MeCHO adsorbed on Si(100)-(2×1), with one Cl on each dimer atom, molecular adsorption, coverage 0.85 nm⁻² / r2SCAN+rVV10 (remark: at best metastable, as a reacted form is lower in r2SCAN+rVV10) / closest nonbonded contact between adsorbate O and surface Cl: 3.22 Å / largest Δd(C-O) on adsorption: 0.002 Å / maximum adsorption-induced C–C bond length change: -0.001 Å / largest Δd(C-H) on adsorption: 0.001 Å
W(CO)6 adsorbed on chlorinated monoclinic HfO2(-111), with 2.3 terminal Cl and 6.9 bridging Cl per nm², coverage 0.76 per nm², intact / r2SCAN+rVV10 / closest nonbonded contact between adsorbate O and surface Cl: 3.20 Å